Calculated properties

Within HSE06, the SiO2/4H-SiC(11-20) interface with one nearby C atom replaced by Si (0.3 Å into the 4H-SiC from interface 2, at a site bonded to 1 O + 3 Si) (remark: one site in one model) is found to have a total spin magnetisation in charge state -2 of 0.00 μ_B, a shortest interatomic distance from the Si atom to a bonded neighbor, Si, charge state -2 of 2.182 Å and an IAO charge of the Si atom, charge state -2 of -0.25 e.